Formula; Case; Method; Remark; Result
dimerized Si(100)-(2×1) with one terminal Si-F bond per dimer atom; "etch step (*Si)SiF3 + H2O(g) → *SiH + SiF3(OH)(g) (H2O breaking the last Si-Si back bond; once the site has reacted with 2 F2), 1.18 nm² cell"; HSE06-D3(BJ)//r2SCAN+rVV10; "r2SCAN+rVV10 missed its lab check on barriers; a higher saddle may lie on the way; the saddle covers only a later part of the step"; "activation energy Ea with respect to the adsorbed reactant state 0.63 eV; saddle-point energy relative to the separated-reactant asymptote 0.31 eV; maximum energy increase from any state to any later state along the reaction path, counting desorption 0.63 eV"
amorphous SiO2 surface with 4.1 OH groups per square nanometer; reaction O-H* + WF6 → O-WF5* + HF (first ligand exchange), 1.45 nm² cell; HSE06-D3(BJ)//r2SCAN+rVV10; "r2SCAN+rVV10 missed its lab check on barriers; one patch of a glass that a learned potential made"; "reaction barrier with respect to the adsorbed initial state 0.72 eV; saddle-point energy relative to the reactant asymptote 0.07 eV; back-reaction barrier from the surface-bound products 0.48 eV; overall barrier height including desorption, max(Ej − Ei) over all states i and later states j 0.75 eV"